DFT results

r²SCAN, from the optical spectrum gives 4Hb-TaSe2 (P63/mmc) (wavelength: 633, thickness: 200) an ωp,intra of 3.22 eV.
PBEsol, from the optical spectrum predicts that SrMg4Ga3 intermetallic (P4/mmm, #123) (wavelength: 800, thickness: 10) has an ωp,intra of 4.83 eV.
r²SCAN, from the optical spectrum gives CuSbTe (Cmcm, #63) an ωp,intra of 5.79 eV.
r²SCAN, from the optical spectrum gives the hafnium bromide HfBr2 (P-3m1, #164) (wavelength: 633, thickness: 10) an ωp,intra of 3.23 eV.
PBEsol, from the optical spectrum gives SrPd2Al2 intermetallic (I4/mmm, #139) (wavelength: 633, thickness: 10) an ωp,intra of 5.84 eV.
PBEsol, from the optical spectrum predicts that the lithium aluminum germanide LiAlGe (P4/nmm, #129) (wavelength: 250, thickness: 10) has an ωp,intra of 2.43 eV.
r²SCAN+rVV10, from the optical spectrum predicts that BaHgIn3 intermetallic (I4mm, #107) has an ωp,intra of 5.09 eV.
r²SCAN, from the optical spectrum gives the lithium magnesium palladium silicide Li3MgPd2Si2 (R3m, #160) an ωp,intra of 7.03 eV.
PBE, from the optical spectrum predicts that Hf4N5 (I4/m) (wavelength: 633, thickness: 10) has an ωp,intra of 3.70 eV.
PBE, from the optical spectrum predicts that Y3H4Cl2 (P-3m1, #164) (wavelength: 633, thickness: 10) has an ωp,intra of 2.00 eV.
r²SCAN, from the optical spectrum predicts that B2 AuZn has an ωp,intra of 9.66 eV.
r²SCAN, from the optical spectrum predicts that the sodium strontium fluoride NaSr3F6 (R-3m, #166) has an ωp,intra of 2.02 eV.
r²SCAN, from the optical spectrum predicts that MgPdSn intermetallic (P4/nmm, #129) has an ωp,intra of 6.12 eV.
r²SCAN, from the optical spectrum predicts that sudburyite (PdSb) (P63/mmc) has an ωp,intra of 6.85 eV.
r²SCAN, from the optical spectrum gives the molybdenum platinum germanide MoPtGe (Pnma, #62) an ωp,intra of 2.67 eV.
r²SCAN, from the optical spectrum gives the cobalt aluminum silicide Co3Al2Si4 (P-3m1, #164) an ωp,intra of 5.76 eV.